DFT results

Q: What does GGA-PBE give for orthorhombic MoO12W3 (space group Pmm2) (-1.6% equibiaxial strain in (001))?
A: The largest W–ligand distance in the first coordination shell is 1.895 Å and the out-of-plane strain ε_⊥ for the (001) orientation is 2.306 %.

Task: estimate the GGA-PBEsol result for monoclinic Mo3W (space group P2/m) (+3% equibiaxial strain in (001)).
Answer: largest W–ligand distance in the first coordination shell 2.802 Å and out-of-plane strain ε_⊥ for the (001) orientation -2.492 %

Task: estimate the r2SCAN meta-GGA result for monoclinic C5NbTa2W2 (space group C2/m) (ε_[001] = +1.5%, uniaxial).
Answer: largest W–ligand distance in the first coordination shell 2.325 Å and average transverse strain -0.444 %

Q: What does GGA-PBEsol give for orthorhombic MoSi4W (space group Cmme) (-2% equibiaxial strain in (010))?
A: The largest W–ligand distance in the first coordination shell is 2.636 Å and the out-of-plane strain ε_⊥ for the (010) orientation is 0.829 %.

Task: estimate the GGA-PBE result for MnP-type PW (space group Pnma) (ε_[100] = +1%, uniaxial).
Answer: largest W–ligand distance in the first coordination shell 2.558 Å and average transverse strain -0.282 %

Q: What does GGA-PBEsol give for orthorhombic N2VW (space group Pmm2) (at 2.5 GPa)?
A: The largest W–ligand distance in the first coordination shell is 2.137 Å and the relative volume variation is -0.654 %.

Task: estimate the GGA-PBE result for WCrB8 (space group C2/m) (-3% biaxial strain in the (100) plane).
Answer: largest W–ligand distance in the first coordination shell 2.288 Å and out-of-plane strain ε_⊥ for the (100) orientation 1.407 %

Q: What does GGA-PBEsol give for orthorhombic CoNiPtW (space group Pmmm) (-0.8% equibiaxial strain in (001))?
A: The largest W–ligand distance in the first coordination shell is 2.682 Å and the out-of-plane strain ε_⊥ for the (001) orientation is 0.838 %.

Q: What does GGA-PBE give for WP2 (space group Cmc21)?
A: The largest W–ligand distance in the first coordination shell is 2.507 Å.

Task: estimate the PBE+D3(BJ) result for monoclinic NbS4W (space group Cm) (ε_[001] = +2.4%, uniaxial).
Answer: largest W–ligand distance in the first coordination shell 2.428 Å and average transverse strain -0.399 %

Task: estimate the GGA-PBE result for WMo3N4 (space group P2/m) (+3% uniaxial strain along [010]).
Answer: largest W–ligand distance in the first coordination shell 2.181 Å and average transverse strain -0.698 %

Q: What does GGA-PBE give for orthorhombic TaW (space group Cmmm)?
A: The largest W–ligand distance in the first coordination shell is 2.823 Å.

Task: estimate the PBE+D3(BJ) result for orthorhombic Mo3S8W (space group Imm2) (ε_[100] = +1%, uniaxial).
Answer: largest W–ligand distance in the first coordination shell 2.410 Å and average transverse strain -0.179 %

Q: What does GGA-PBE give for orthorhombic C2VW (space group Pmm2) (-0.75% equibiaxial strain in (100))?
A: The largest W–ligand distance in the first coordination shell is 2.177 Å and the out-of-plane strain ε_⊥ for the (100) orientation is 0.305 %.

Q: What does GGA-PBE give for WIrO4 (space group Pmmm) (+1% uniaxial strain along [100])?
A: The largest W–ligand distance in the first coordination shell is 2.062 Å.

Q: What does r²SCAN+D3(BJ) give for WMoP2I2 (space group Pmc21)?
A: The largest W–ligand distance in the first coordination shell is 3.010 Å.